Calculated properties

BaSiP2O8 in C2/m, #12, -3% uniaxial strain along [010], other dimensions held by HSE06 => calculated direct gap Eg,dir 7.465 eV